Calculations on GaRu2W (P4/mmm) with r²SCAN yield an elastic Debye temperature θD of 402.9 K.